Computed values

Calculations on the 99Ru Mössbauer spectrum of TiV3Ru4 (Pmmm) with r2SCAN meta-GGA yield an average Mössbauer isomer shift (IS) referenced to ruthenium metal of 0.06 mm/s.
Calculations on Zn12InAl6 (R-3m) with r2SCAN meta-GGA yield a formation energy from the elements of 0.1 eV/atom.
With r2SCAN meta-GGA, we obtain for GaSm3C (Pm-3m) a σ_abs/V for a small spherical nanoparticle in water at λ = 400–700 nm of 14 μm²/μm³ and a σ_abs/V for a small spherical nanoparticle in water at λ = 700–1350 nm of 4.8 μm²/μm³.
With r2SCAN meta-GGA, we obtain for Cu3AsO4 (I-42m) a σ_abs/V for a small spherical nanoparticle in water at λ = 400–700 nm of 13 μm²/μm³ and a σ_abs/V for a small spherical nanoparticle in water at λ = 700–1350 nm of 9.7 μm²/μm³.
Calculations on YMn9Si4 (I4/mcm) with r2SCAN meta-GGA yield an average QTAIM atomic volume of Y of 16.0 Å3, an average QTAIM atomic volume of Mn of 12.6 Å3 and an average QTAIM atomic volume of Si of 16.6 Å3.
Calculations on RbTl4Br2Cl3 (Immm) with r²SCAN+rVV10 yield a calculated minimum vertical gap between the valence and conduction bands of 2.84 eV and a calculated Eg (with SOC) of 2.58 eV.
With r2SCAN meta-GGA, we obtain for Ir3Ti2Hf (P4/mmm) a position of the reflectivity dip of 720 nm and a dip reflectance of 51 %.
Calculations on Ag3MnO4 (C2/c) with r²SCAN+U yield a single-crystal elastic constant C44 of 8.8 GPa, a single-crystal elastic constant C55 of 15.1 GPa, a single-crystal elastic constant C66 of 18.5 GPa, a single-crystal elastic constant C15 of -0.5 GPa, a single-crystal elastic constant C25 of -0.1 GPa and a single-crystal elastic constant C35 of 0.8 GPa.
With HSE06 hybrid DFT, we obtain for BI3 (boron triiodide) (P6_3/m) a calculated minimum vertical gap between the valence and conduction bands of 3.73 eV, a calculated Eg (with SOC) of 3.37 eV and a calculated lowest direct bandgap including spin-orbit interaction of 3.44 eV.
Calculations on K3FrSe2 (Pmc2_1) with r²SCAN+rVV10 yield a distance between the nearest potassium and selenium atoms of 3.16 Å and a distance between the nearest francium and selenium atoms of 3.59 Å.
Calculations on AlAu3Ag2 (Cmmm) with r2SCAN meta-GGA (remark: metallic, and in good metals electrons carry most of the heat) yield a B/G of 6.20, a longitudinal speed of sound of 3.34 km s⁻¹, a transverse sound velocity of 1.22 km s⁻¹, an average sound velocity of 1.38 km s⁻¹, a θ_Debye of 160 K and a minimum lattice thermal conductivity of 0.49 W/(m·K).
With r2SCAN meta-GGA, we obtain for SnPbSr2O6 (P2_1/c) a VB1–VB2 splitting of 0.00 eV.
Calculations on Cr3SBr7 (P3m1) with r²SCAN+U+rVV10 yield a magnetisation μ0M of 0.38 T.
Calculations on Ag2ZnGeS4 (Pmn21) with r2SCAN meta-GGA yield a hole effective mass along a of 0.40 m₀, a m*h,∥c of 2.5 m₀ and a m*h,b of 3.2 m₀.
With r2SCAN meta-GGA, we obtain for AuSrBaGeSi2 (Fmmm) an interband ε2 at 0.5 eV of 13, an interband ε2 at 0.75 eV of 19, an interband ε2 at 1 eV of 16, an interband ε2 at 1.25 eV of 14, an interband ε2 at 1.5 eV of 15 and an interband ε2 at 2 eV of 15.
Calculations on Fe4MoV5 (P4/mmm) with r2SCAN meta-GGA (remark: metallic, and in good metals electrons carry most of the heat) yield a B/G of 1.56, a longitudinal speed of sound of 5.88 km s⁻¹, a transverse sound velocity of 3.46 km s⁻¹, an average sound velocity of 3.83 km s⁻¹, a θ_Debye of 484 K and a minimum lattice thermal conductivity of 1.3 W/(m·K).